Computed values

[DFT-r2SCAN] VMo7 in P4/mmm, (211) surface: surface energy per unit area = 3.4 J m-2
[DFT-r2SCAN] Pd4TlSb12 in Im-3, (110) surface: surface energy per unit area = 0.5 J m-2
[r2SCAN+U+rVV10] cubic Cu₃KO₄ in Pm3̄n, (211) surface plane: surface energy per unit area = 0.4 J m-2
[DFT-r2SCAN] Te15SeO48 in R-3, (01-12) surface (remark: may be polar): surface energy per unit area = 1.4 J m-2
[DFT-r2SCAN] tetragonal B₆C₃Ni₆TbY₂ in I4/mmm, (118) surface plane, non-spin-polarized: surface energy per unit area = 1.8 J m-2
[DFT-r2SCAN] rhombohedral F₆LuTl in R3̄, (011̄5) surface plane (remark: perhaps lowered by a distortion): surface energy per unit area = 0.7 J m-2
[r2SCAN+rVV10] RbLaSe2 in R-3m, (10-11) surface: surface energy per unit area = 0.6 J m-2
[DFT-r2SCAN] HgGeSiO5 in C2/c, (111) surface: surface energy per unit area = 0.8 J m-2
[DFT-r2SCAN] rosiaite-type O₆PbSb₂, (0001) surface plane: surface energy per unit area = 0.4 J m-2
[r2SCAN+rVV10] InSn2Te2I in Cmcm, (010) surface: surface energy per unit area = 0.2 J m-2
[DFT-r2SCAN] monoclinic Nb₄O₁₅Sr₄ in P2₁, (001) surface plane: surface energy per unit area = 0.5 J m-2
[DFT-r2SCAN] tetragonal As₂Ru₂Sr in I4/mmm, (001) surface plane, another termination: surface energy per unit area = 0.9 J m-2
[DFT-r2SCAN] Co3Ni2Pt in P-1, (001) surface: surface energy per unit area = 1.7 J m-2
[DFT-r2SCAN] tetragonal AuZr in P4mm, (001) surface plane: surface energy per unit area = 1.4 J m-2
[r2SCAN+rVV10] orthorhombic Al₂As₄GeMg in Pmn2₁, (100) surface plane: surface energy per unit area = 0.8 J m-2
[r2SCAN+rVV10] CuC12As4N12F31 in P1, (110) surface (remark: perhaps lowered by a distortion): surface energy per unit area = 0.2 J m-2
[DFT-r2SCAN] orthorhombic BMg₃Pt₅ in Pmc2₁, (111) surface plane: surface energy per unit area = 1.7 J m-2
[r2SCAN+rVV10] CaSiAs2 in I-42d, (110) surface: surface energy per unit area = 0.7 J m-2
[DFT-r2SCAN] hexagonal CTh in P6₃/mmc, (101̄3) surface plane: surface energy per unit area = 1.1 J m-2
[DFT (LDA)] trigonal Ag₂N₅Ta₆ in P3̄m1, (0001) surface plane: surface energy per unit area = 1.3 J m-2
[DFT-r2SCAN] tetragonal Ge₈Ni₈Y₃ in I4/mmm, (118) surface plane, non-spin-polarized: surface energy per unit area = 1.2 J m-2
[r2SCAN+D4] hexagonal GaGeTe in P6₃mc, (101̄0) surface plane: surface energy per unit area = 0.6 J m-2
[DFT-r2SCAN] cubic NNb₃Os in Im3̄, (100) surface plane: surface energy per unit area = 2.3 J m-2
[DFT-r2SCAN] Ti2Os4SnSi in P4/mmm, (312) surface: surface energy per unit area = 2.7 J m-2